First-principles data

AlRh<sub>5</sub>Ti<sub>4</sub> in P4/mmm, (101) face, film thickness 11.5 Å; r²SCAN; surface energy per unit area 2.37 J m⁻²
VHf<sub>3</sub> in Fm-3m; PET-OMat-S (machine-learned potential) (remark: doubtful: the cell and its end members may not have kept one structure); alloy formation energy referenced to the Im-3m phases of vanadium and hafnium 87.58 meV/atom
ZnCoFe in I4mm; GGA-PBEsol; total magnetic moment per atom 1.24 μB per atom
permingeatite (Cu<sub>3</sub>SbSe<sub>4</sub>), molybdenum-for-copper substitution (site 1 of 2), 16.7% Mo doping; r2SCAN+D3(BJ)-ATM; DOS within ~0.4 eV of E<sub>F</sub> 0.254 states/eV per atom; degree of spin polarisation around E<sub>F</sub> 31.96 %; total spin magnetic moment of the cell 1.034 μB; maximum local spin moment 0.901 μB
Ga<sub>2</sub>AuPd<sub>2</sub> in P4/mbm, (100) face, film thickness 3.6 Å; HSE03+SOC (remark: doubtful: it includes the strain energy of another functional's geometry); surface energy per unit area 1.22 J m⁻²
cubic TiC; WC; DOS within ~0.4 eV of E<sub>F</sub> 0.153 states/eV per atom
In<sub>3</sub>Ti<sub>4</sub>Hf<sub>2</sub> in C2/m; r²SCAN; DOS within ~0.4 eV of E<sub>F</sub> 0.876 states/eV per atom
Ge3Si2C in I-4m2; vdW-DF3-opt2 (remark: doubtful: it includes the strain energy of another functional's geometry); E<sub>form</sub> 0.39 eV atom⁻¹
AlZn<sub>4</sub>Au<sub>3</sub>Sr<sub>2</sub> in C222, gallium-for-zinc substitution (site 2 of 3), 1/12 substitution; N12; DOS within ~0.4 eV of E<sub>F</sub> 0.437 states/eV per atom
BeCu2Cl4 in I-42m, neutral Be vacancy, 35-atom cell; r²SCAN; average outward displacement of the defect's nearest neighbors 0.131 Å; maximum host-atom displacement Δr<sub>max</sub> 0.214 Å
Co<sub>3</sub>Ti<sub>5</sub> in P4/mmm, nickel-for-cobalt substitution (13-fold site), 1/12 substitution; GGA-PBEsol; DOS within ~0.4 eV of E<sub>F</sub> 0.992 states/eV per atom; degree of spin polarisation around E<sub>F</sub> 0.15 %; total spin magnetic moment of the cell 1.947 μB; maximum local spin moment 0.441 μB
Ni<sub>4</sub>SrO<sub>8</sub> in R-3m, cobalt-for-nickel substitution (site 1 of 2), 25% Co doping; WC; DOS within ~0.4 eV of E<sub>F</sub> 0.574 states/eV per atom; degree of spin polarisation around E<sub>F</sub> 37.45 %; total spin magnetic moment of the cell 0.932 μB; maximum local spin moment 0.240 μB
ZrGaSe in P4/nmm, neutral Ga-on-Zr antisite, 24-atom cell; r²SCAN; DOS within ~0.4 eV of E<sub>F</sub> 0.441 states/eV per atom
CdHg2Zn3Se6 in Pmm2, neutral Cd-on-Hg antisite (site 1 of 2), 24-atom cell; LDA; computed largest energy gap near the Fermi level 0.262 eV; computed E<sub>gap</sub> (HOMO-LUMO) 0.262 eV
Ag3Cu2Al3 in P3m1, neutral Al-on-Cu antisite (next to 3 Al and 9 Cu), 32-atom cell, from the pure elements; GGA-PBEsol; ΔE<sub>f</sub> -0.30 eV
Bi<sub>2</sub>CuCs<sub>5</sub> in R-3m; DSH; computed largest energy gap near the Fermi level 1.380 eV; computed E<sub>gap</sub> (HOMO-LUMO) 1.380 eV
CuAl4 in I4/mmm; r²SCAN; DOS within ~0.2 eV of E<sub>F</sub> 0.321 states/eV per atom
W<sub>6</sub>NbTa in P4/mmm, hafnium-for-tantalum substitution, 1/4 substitution; r²SCAN; energy of substitution 0.52 eV
Lu3ScHfN4 in Cm; PET-OMat-S (machine-learned potential); E<sub>form</sub> -1.67 eV atom⁻¹
MnHf in Fd-3m; r²SCAN (remark: doubtful: the cells may be in different spin or electronic states, so their differences needn't come from the stated change); a-axis lattice constant 11.52 Å [measured: a = 11.812 Å (Ti2Ni type)]
Ni<sub>4</sub>PtCoFe<sub>6</sub> in Cm, neutral iron vacancy (site 3 of 6), 36-atom cell, chemical potentials of the pure elements; MACE-MPA-0 (machine-learned potential); ΔE<sub>f</sub> 1.61 eV
VNb<sub>4</sub>C<sub>5</sub> in C2/m; r²SCAN; DOS within ~0.4 eV of E<sub>F</sub> 0.400 states/eV per atom
Sn<sub>2</sub>F<sub>3</sub>Cl in P2<sub>1</sub>3; GGA-PBEsol; computed largest energy gap near the Fermi level 3.475 eV; computed E<sub>gap</sub> (HOMO-LUMO) 3.475 eV
MnLi<sub>2</sub>Br<sub>5</sub> in Cm, nickel-for-manganese substitution, 1/4 substitution; PBEsol+DMFT; max. long-lived d moment (PM state) 4.187 μB; highest instantaneous on-site magnetic moment of the d electrons 4.276 μB